First-principles data

| crystal | symmetry | system | method | remark | result |
|---|---|---|---|---|---|
| clean Si(100)-p(2×2) surface with asymmetric dimers | - | N atom (bonded to 2 C and Si) of intact adsorbed SiH3(NiPr2), adsorbed at a surface density of 0.85 × 10¹⁴ per cm² | PBEsol ΔSCF on r²SCAN+rVV10 geometries | its lab check passed, but had no case like this; at best metastable, as a reacted form is lower | core-level N 1s binding energy (from the vacuum level of the adsorbate-free surface, calibrated to one measured line) 403.80 eV |
| normal-density SiO₂ continuous random network generated by bond switching | - | one Ne atom, lowest-energy interstitial site of one cell, centre 3.11 Å from the nearest pristine host atom, shortest contact with the host Ne···O 3.11 Å | r²SCAN+rVV10 | not checked against measurements; the glass is a bond-switching model | solution energy (from the free gas, negative if bound) -0.13 eV; zero-point correction to the solution energy 0.01 eV |
| magnesium-doped Hf₀.₅Zr₀.₅O₂ in the polar Pca2_1 phase, Mg on 6.25% of cation sites with compensating V_O on 3.12% of O sites | - | (001) layer biaxially strained by +2%, one Hf₁₅Zr₁₅Mg₂O₆₂ quasirandom cell, no configurational averaging | r2SCAN | not checked against measurements | computed band gap (counting any defect levels) 4.25 eV |
| SiMe2(NMe2)2 adsorbed on Co(0001), with a full layer of H in fcc hollows | - | molecular adsorption, coverage 1.19 nm⁻² | r²SCAN+rVV10 | at best metastable, as a reacted form is lower in r2SCAN+rVV10 | net Bader charge on the adsorbate 0.02 e; work function change on adsorption -0.45 eV; magnitude of the adsorbate's Hirshfeld spin moment 0.01 μB |
| thermal ALD recipe for RhAl that doses Rh(acac)3 first, Al(CH₃)₃ second and H₂ last onto (110)-oriented, Al/Rh-terminated RhAl | - | doses: 10 Pa for 2 s then 100 Pa for 10 s then 100 Pa for 10 s, with 5 s purges, acac: acetylacetonate | a mean-field microkinetic model on RPBE//rev-vdW-DF2 (worse than guessing on published processes) | this model missed its lab check; the model has no sink for the precursor's carbon, so any that stays limits growth; no growth of RhAl, with solid C favoured; that may be false, as this functional puts deposition too far uphill; not yet steady | net Al growth per cycle (300 °C) 0.12 atoms/nm²; net Rh growth per cycle (300 °C) 0.00 atoms/nm² |
| AlN(0001) with 0.75 ML NH₂ + 0.25 ML NH₃ on the surface Al atoms | - | reaction N-H* + Mo(NtBu)2(NMe2)2 → N-Mo(NtBu)2(NMe2)* + HNMe2 (Mo(NtBu)2(NMe2)2 = bis(tert-butylimido)bis(dimethylamido)molybdenum), 1.00 nm² supercell | HSE06-D3(BJ)//r²SCAN+rVV10 | r2SCAN+rVV10 missed its lab check on barriers; a lower path may exist; the polar slab has an unscreened field | transition-state energy (relative to the separated reactants) 0.28 eV |
| Si₀.₅Ge₀.₅(100)-(2×1) with one Cl per dimer atom | - | etch step Cl2(g) → Cl (held as an anion, near the surface but with no covalent bond to it) + Cl (on the site's own Si and its neighbour Ge), with the surface's Si-Ge parted (the first reaction of Cl2 near the Si-Ge back bond of (*Ge)(*GeCl)(*Si)SiCl), 1.22 nm² surface cell | RPBE//r²SCAN+rVV10 | r2SCAN+rVV10 missed its lab check on barriers; another bond may react more easily; one random arrangement of the alloy | activation barrier (from the adsorbed state) 1.00 eV; transition-state energy (relative to the separated reactants) 1.12 eV; reverse barrier 0.42 eV; overall barrier (largest rise from any state to a later one) 1.12 eV |
| cod adsorbed on Al/Ir-terminated IrAl(110) | - | cod: 1,5-cyclooctadiene | r²SCAN+rVV10//rev-vdW-DF2 | the same calculation in rev-vdW-DF2 missed its lab check on binding energies | harmonic free energy of adsorption at 10 Pa (200 °C) -0.76 eV; harmonic free energy of adsorption at 10 Pa (300 °C) -0.46 eV; harmonic free energy of adsorption at 10 Pa (400 °C) -0.16 eV |
| Pt₅TlAs | No. 123 | cell and coordinates from the r²SCAN meta-GGA | r²SCAN + Boltzmann transport with a constant mean free path | not checked against measurements | transverse orbital magnetoresistance Δρ/ρ (averaged over three axes, with field times mean free path at 100 T nm) 1.5 %; transverse orbital magnetoresistance Δρ/ρ (averaged over three axes, with field times mean free path at 1000 T nm) 46 %; longitudinal orbital magnetoresistance Δρ/ρ (averaged over three axes, with field times mean free path at 100 T nm) 0.37 %; longitudinal orbital magnetoresistance Δρ/ρ (averaged over three axes, with field times mean free path at 1000 T nm) 10 % |
| Ni + Ru system (two neutral atoms in free space) | - | lowest-energy electronic solution found, vs. two non-interacting atoms | scalar-relativistic CCSD(T) | not checked against measurements | interaction energy (0.7 Å apart) 550.4 eV; interaction energy (1.1 Å apart) 66.76 eV; interaction energy (1.4 Å apart) 13.23 eV; interaction energy (1.5 Å apart) 7.178 eV; interaction energy (1.6 Å apart) 3.493 eV; interaction energy (1.8 Å apart) -0.673 eV |
| low-density a-InGaZnO₄ (ρ = 5.53 g/cm³) | - | O atom (neighbours Ga at 1.83 Å (which has 4 O), Ga at 1.87 Å (3 O), Zn at 1.90 Å (4 O); 3.48 Å from the defect) at an O vacancy (charge 0; the missing O was bonded to 3 In and 1 Ga; nearest metals In at 1.5 Å, Ga at 1.8 Å, In at 2.6 Å, In at 2.7 Å and Ga at 3.2 Å) | LAK on r²SCAN geometries | such values missed their lab check; a learned potential made the glass; includes a lasting rearrangement of the glass | quadrupole coupling C_Q of ¹⁷O 5.16 MHz; field-gradient asymmetry η 0.58 |
| cubic scandium oxide | No. 206 | point defect Al_Sc, Wyckoff 8a site, 6-fold coordinated by O, mean neighbour distance 2.12 Å | r2SCAN | - | Bader charge of the Al atom (defect charge 0) 2.59 e |